First-principles data

According to r2SCAN, Sr2PbO3 (space group No. 8) has a crystallographic density D_x of 6.81 g/cm3, an energy above the convex hull of competing phases of 30 meV per atom and a cohesive energy per atom of 4.86 eV atom⁻¹.
According to r2SCAN, FeGeS (space group P21/c) has a crystallographic density D_x of 6.35 g/cm3, an energy above the convex hull of competing phases of 185 meV per atom and a cohesive energy per atom of 4.01 eV atom⁻¹.
According to r2SCAN+rVV10, BaTa2S4 (space group No. 17) has a crystallographic density D_x of 6.76 g/cm3, an energy above the convex hull of competing phases of 26 meV per atom and a cohesive energy per atom of 6.07 eV atom⁻¹.
According to r2SCAN+rVV10, Sr2OBr2 (space group No. 72) has a crystallographic density D_x of 4.33 g/cm3, an energy above the convex hull of competing phases of 17 meV per atom and a cohesive energy per atom of 4.64 eV atom⁻¹.
According to r2SCAN, BeGeN2 (space group No. 115) has a crystallographic density D_x of 4.95 g/cm3, an energy above the convex hull of competing phases of 6 meV per atom and a cohesive energy per atom of 5.08 eV atom⁻¹.
According to r2SCAN, AgPbMgF5 (space group No. 15) has a crystallographic density D_x of 6.76 g/cm3, an energy above the convex hull of competing phases of 5 meV per atom and a cohesive energy per atom of 4.16 eV atom⁻¹.
According to r2SCAN, LiY2AgS4 (space group No. 12) has a crystallographic density D_x of 4.17 g/cm3 and an energy above the convex hull of competing phases of 17 meV per atom.
At the r2SCAN level, Li3Zn2SbO6 (space group No. 12) shows a crystallographic density D_x of 5.32 g/cm3, an energy above the convex hull of competing phases of 13 meV per atom and a cohesive energy per atom of 4.15 eV atom⁻¹.
At the r2SCAN+rVV10 level, Ti2O3F (space group No. 58) shows a crystallographic density D_x of 4.33 g/cm3, an energy above the convex hull of competing phases of -8 meV per atom, a cohesive energy per atom of 6.64 eV atom⁻¹ and a density of states at the Fermi level of 0.26 per eV per atom. In the lab, Ti2O3F (rutile, P42/mnm) shows a density of 4.26 g/cm³ (X-ray density, X-ray cell).
At the r2SCAN+rVV10 level, RhOCl (space group No. 59) shows a crystallographic density D_x of 5.31 g/cm3, an energy above the convex hull of competing phases of 86 meV per atom and a cohesive energy per atom of 4.18 eV atom⁻¹.
At the r2SCAN+rVV10 level, YCCl (space group C2/m) shows a crystallographic density D_x of 3.82 g/cm3.
According to r2SCAN, Li3B2C4 (space group P-6m2) has a crystallographic density D_x of 2.30 g/cm3, a cohesive energy per atom of 5.52 eV atom⁻¹ and a density of states at the Fermi level of 0.053 per eV per atom.
At the r2SCAN level, BaAuGa (space group No. 187) shows a crystallographic density D_x of 7.90 g/cm3, a cohesive energy per atom of 3.44 eV atom⁻¹ and a density of states at the Fermi level of 0.434 per eV per atom.
According to r2SCAN, RbFeCoH6 (space group No. 156) (no spin) has a crystallographic density D_x of 2.63 g/cm3 and a cohesive energy per atom of 2.60 eV atom⁻¹.
At the r2SCAN level, Sr2CuNS (space group P4/mmm) shows a crystallographic density D_x of 4.65 g/cm3, an energy above the convex hull of competing phases of 119 meV per atom and a cohesive energy per atom of 4.24 eV atom⁻¹.
According to r2SCAN+rVV10, Na4BaAs2 (space group No. 166) has a crystallographic density D_x of 3.38 g/cm3, an energy above the convex hull of competing phases of 18 meV per atom and a cohesive energy per atom of 2.60 eV atom⁻¹.
According to r2SCAN, LiCaFeAs2 (space group P4/nmm) has a crystallographic density D_x of 4.64 g/cm3, an energy above the convex hull of competing phases of 70 meV per atom, a cohesive energy per atom of 3.56 eV atom⁻¹ and a density of states at the Fermi level of 0.17 per eV per atom.
At the r2SCAN+rVV10 level, RbScSe2 (space group No. 166) shows a crystallographic density D_x of 4.42 g/cm3 and a cohesive energy per atom of 4.48 eV atom⁻¹.
At the r2SCAN level, Lu3Ni4Ir2B3 (space group No. 5) shows a crystallographic density D_x of 11.98 g/cm3, a cohesive energy per atom of 6.04 eV atom⁻¹ and a density of states at the Fermi level of 0.26 per eV per atom.
At the PBEsol level, ScGe2 (space group No. 63) shows a crystallographic density D_x of 5.92 g/cm3 and a density of states at the Fermi level of 0.37 per eV per atom.
At the r2SCAN level, Bi2HgSe2Cl4 (space group C2/m) shows a crystallographic density D_x of 5.76 g/cm3, an energy above the convex hull of competing phases of 81 meV per atom and a cohesive energy per atom of 2.47 eV atom⁻¹.
According to r2SCAN, AuNbS2 (space group No. 194) has a crystallographic density D_x of 7.82 g/cm3, an energy above the convex hull of competing phases of -38 meV per atom and a density of states at the Fermi level of 0.05 per eV per atom.
At the r2SCAN level, LuIrB2 (space group Pnma) shows a crystallographic density D_x of 13.44 g/cm3, an energy above the convex hull of competing phases of -64 meV per atom, a cohesive energy per atom of 6.80 eV atom⁻¹ and a density of states at the Fermi level of 0.12 per eV per atom.
At the r2SCAN level, CuAuSn (space group No. 62) shows a crystallographic density D_x of 11.40 g/cm3, a cohesive energy per atom of 3.60 eV atom⁻¹ and a density of states at the Fermi level of 0.29 per eV per atom.